compound  theory  remark  energy required to break the bond at T = 0 K [eV]
gas-phase dissociation WCpH → WCp + H  CCSD(T)//ωB97X-D3(BJ)  not checked against measurements; a ground state's spin is unsure; a structure keeps a stray imaginary mode  3.53